{"compound": "amorphous InGaZnO4 of low density (5.24 g/cm³)", "system": "O atom (bonded to 3 In; 3.27 Å from the defect) at an O vacancy holding one H (charge -1; as H on metal; the missing O was bonded to 1 In, 1 Ga and 1 Zn; nearest metals Zn at 1.5 Å, Ga at 1.9 Å, In at 2.2 Å, Zn at 2.7 Å and In at 3.1 Å)", "method": "HSE06 on r2SCAN geometries", "remark": "such values missed their lab check; a learned potential made the glass; metals trap two of the electrons, and in HSE06 such forms are almost never as stable as charge +1", "¹⁷O quadrupole coupling constant (C_Q) [MHz]": 4.89}